According to r2SCAN, a silicon dangling bond back-bonded to three carbon atoms near the interface of SiO2 with the (11-20) face of 4H-SiC (0.8 Å into the 4H-SiC from interface 2) (remark: one site in one model; the same calculation in HSE06 failed its lab check) has a +1/0 CTL referenced to the 4H-SiC VBM of 1.24 eV and a 0/-1 CTL referenced to the 4H-SiC VBM of 2.57 eV.